Computed values

| Crystal | Space group | Theory | Formation energy [eV/atom] |
|---|---|---|---|
| Li3PrP2 | No. 164 | DFT (r2SCAN) | -1.13 |
| PdPt7Cu4 | No. 164 | DFT (r2SCAN) | -0.13 |
| Mn5ZnGa4 | P4/mmm | DFT (r2SCAN) | -0.20 |
| KAgUS3 | No. 11 | r²SCAN+rVV10 | -1.36 |
| Au2HfTe3 | No. 12 | r²SCAN+rVV10 | -0.47 |
| MgSn2O2(PO4)2 | Fdd2 | DFT (r2SCAN) | -2.23 |
| Rb2CrH5 | No. 123 | DFT (r2SCAN) | -0.24 |
| Ca2YbCu2O4Br2 | No. 139 | r²SCAN+rVV10 | -2.21 |
| Ti6InGe | No. 38 | DFT (r2SCAN) | -0.30 |
| La2Au3Sn | No. 25 | DFT (r2SCAN) | -0.90 |
| Na2PbTeSe | No. 63 | r²SCAN+rVV10 | -0.87 |
| LiPH2Se2 | No. 12 | r²SCAN+rVV10 | -0.44 |
| BaPtBi | P-6m2 | r²SCAN+rVV10 | -0.86 |
| Mo2CuAl5 | P4/mmm | DFT (r2SCAN) | -0.31 |
| SrAu2ZnAl | No. 119 | DFT (r2SCAN) | -0.62 |
| ZrRh4Sn6 | I-42m | DFT (r2SCAN) | -0.46 |